First-principles data

compound, symmetry, functional, bulk modulus [GPa]
NaV(SO4)2, C2/m, r2SCAN+U, 44
Mn₂WGa, No. 225, r2SCAN meta-GGA, 151
Ba₂Pd₄Ga₃Si, No. 115, r2SCAN meta-GGA, 69
La6InSb, P4/mmm, r2SCAN meta-GGA, 42
CaPt₄Au₈, No. 139, r2SCAN meta-GGA, 125
YVSeS₃, No. 2, r2SCAN+rVV10, 20
Ca₃Al₃SbSi₂O₁₄, No. 150, r2SCAN meta-GGA, 118
CaFePdGe₂, No. 119, r2SCAN meta-GGA, 91
CsInSe2, C2/c, r2SCAN+rVV10, 24
Ba2AgInO4, P4/mmm, r2SCAN meta-GGA, 88
kolbeckite (ScPO₄·2H₂O), -, r2SCAN meta-GGA, 59
Zr₂Nb, No. 12, r2SCAN meta-GGA, 106
MgNbZnIn, No. 47, r2SCAN meta-GGA, 102
Ba₂SrSi₆, No. 191, r2SCAN meta-GGA, 55
NaH₂As₃O₉, No. 2, r2SCAN meta-GGA, 42
BaSrAgBi, No. 216, r2SCAN+rVV10, 33